Computed values

## amorphous SiO2 with 4.1 OH per 100 Å² of surface, hydridodimethylaluminium adsorbed, cell footprint 1.45 nm²
r²SCAN+rVV10 results
remark: one patch of a glass that a learned potential made; the slab has a lower form
shortest adsorbate–surface Al–O distance (Al of the adsorbate, O of the surface): 1.94 Å
maximum Al-H bond strain in the molecule on adsorption: 4 %
Bader charge of the adsorbate: 0.09 e